DFT results

At the DFT-PBEsol level, the (11-20) surface of Au3AgIn in P3m1 (9.2 Å film) (remark: doubtful: it includes the strain energy of another functional's geometry) shows a specific surface energy of 0.84 J/m2.

According to MACE-MPA-0 (machine-learned potential), the (110) surface of SnSi2 in I4/mmm (7.1 Å film) has a specific surface energy of 0.49 J/m2.

According to DFT-PBE, the (0001) facet of beta-Si₃N₄ in P6₃/m, No. 176 (5.8 Å thick layer) (remark: doubtful: it includes the strain energy of another functional's geometry) has a specific surface energy of 2.59 J/m2. Experimentally, Si3N4 (phase not stated) has a mean surface energy of 1.8 J/m² (powder, clean, not oxidised).

According to PET-OMat-S (machine-learned potential), the (101̄1) facet of trigonal Te in P3₂21, No. 154 (11.6 Å thick layer) has a specific surface energy of 0.23 J/m2.